HSEsol gives the (100) face of VNi2Ga (I4/mmm) (7.8-Å-thick slab) a work function of 4.66 eV.
DFT (LDA) predicts that the (110) surface of In5Sn6 (C2/m) (16.2 Å film) has a work function of 4.34 eV.
DFT-HSE06 predicts that a (010) film of RhCu5 (about 7 Å thick, with Ni for the outermost Cu) (remark: doubtful) has a work function of 4.35 eV.
DFT-PBEsol gives the (101) surface of NbSiSb (P4/nmm) (6.6 Å film) a work function of 4.73 eV.
r2SCAN+SOC gives the (110) face of MgTiAu4 (P4/mmm) (9.6-Å-thick slab) a work function of 4.51 eV.
DFT-PBEsol gives a (11-20)-cut slab of Sc4Pt2CuZn (≈9-Å-thick layer, film plane {110} in the underlying cubic frame, outermost Cu exchanged for Au) a work function of 3.69 eV.
DFT-PBEsol predicts that the (100) face of LaAgGa2Al (I-4m2) (8.5-Å-thick slab) has a work function of 3.79 eV.
DFT-HSE06 predicts that a (110) film of MgZrPd2 (about 9 Å thick, with Ga for the outermost Mg) has a work function of 3.90 eV.
DFT-PBEsol predicts that the (100) face of Ca4Sb2N (I4/mmm) (4.7-Å-thick slab) has a work function of 3.84 eV.
DFT-r2SCAN gives a (100) film of SrPd2P4 (about 10 Å thick (on the ordered crystal's own axes), with As for the outermost P) (remark: doubtful) a work function of 4.32 eV.
r2SCAN+D3(BJ) predicts that an isolated sheet of Ni2PTe2 (P63/mmc) (3-layer) has a work function of 4.46 eV.
DFT (LDA) gives a (110)-cut slab of KNa2P (thickness: approx. 8 Å, indexing: ordered cell, substitution: Ag for outermost Na) a work function of 3.27 eV.
DFT-HSE06 predicts that the (110) face of Zr4NbPd3 (P4/mmm) (7.2-Å-thick slab) has a work function of 3.93 eV.
DFT (LDA) gives the (110) face of Rh3Cu4 (I4/mmm) (5.7-Å-thick slab) a work function of 5.13 eV.
DFT-HSE06 gives the (0001) face of MgIn6Sn2 (P-3m1) (9.9-Å-thick slab) a work function of 3.73 eV.
DFT-r2SCAN predicts that the (110) face of HfZr2NbN4 (P4/mmm) (11.2-Å-thick slab) has a work function of 2.26 eV.
DFT-HSE06 gives the (10-10) face of Sc2BiSe (R-3m) (4.6-Å-thick slab) (remark: doubtful) a work function of 4.19 eV.
DFT-PBEsol gives a (110) film of Zr3Se (about 8 Å thick, with Sn for the outermost Zr) a work function of 4.28 eV.
DFT-r2SCAN gives the (100) surface of YCuBC (P4/nmm) (3.5 Å film) a work function of 3.47 eV.
HSE12s gives the (010) face of LaCo2Zn5 (Immm) (10.8-Å-thick slab) a work function of 3.80 eV.
DFT-PBEsol gives the (001) surface of Ti2Ta2C3 (C2/m) (5.2 Å film) a work function of 3.35 eV.
MVS predicts that the (10-10) face of Ba2Mg6Sn3 (P-62m) (15.1-Å-thick slab) has a work function of 3.03 eV.
DFT-PBEsol gives a (100)-cut slab of Sr2NiO3Cl (slab thickness of about 8 Å) a work function of 4.55 eV.
BEEF-vdW gives an isolated sheet of Nb2WS4Se2 (Cm) (1 monolayer) (remark: doubtful) a work function of 6.18 eV.
DFT-HSE06 gives the (110) face of Hf3Ru2Ni (P4/mmm) (11.3-Å-thick slab) a work function of 4.33 eV.
DFT-HSE06 predicts that a (010) film of YPt2In (about 9 Å thick (on the ordered crystal's own axes), with Al for the outermost In) has a work function of 3.75 eV.
DFT-r2SCAN predicts that a (111)-cut slab of Pd2Ni6N (thickness: approx. 8 Å, indexing: ordered cell, substitution: V for outermost Ni) has a work function of 4.98 eV.
DFT-PBEsol predicts that the (101) face of Y2ScCu3 (P4/mmm) (12.7-Å-thick slab) has a work function of 3.40 eV.
DFT-HSE06 predicts that a (111)-cut slab of NbW (approx. thickness 7 Å, V instead of the outermost Nb) (remark: doubtful) has a work function of 4.14 eV.
DFT-HSE06 predicts that a (100)-cut slab of Mo2RuNi (~8 Å thick ({110} of the parent tetragonal lattice), outermost Ni replaced by Cu) has a work function of 4.30 eV.
DFT-HSE06 predicts that the (0001) face of ZrTi6Ge4 (R-3m) (21.1-Å-thick slab) has a work function of 4.60 eV.
DFT-HSE06 gives the (100) face of Pd3Sn (I4/mmm) (8.1-Å-thick slab) a work function of 4.54 eV.